Computed values

ordered Cd0.5Hg0.25Zn0.25S (space group R3m) by DFT-r2SCAN (remark: without LO-TO splitting) => highest zone-center phonon 324 cm⁻¹
RuBiSe (space group P2_1/c) by DFT-r2SCAN => calculated smallest direct gap 0.675 eV